tetragonal KAlSe₂ (I4̄2d, no. 122) by PET-OMAD-S (machine-learned potential) -> mean atomic volume 28.2 Å3/atom
cubic MgNi₃B (Pm3̄m, no. 221) by r²SCAN -> mean atomic volume 11.2 Å3/atom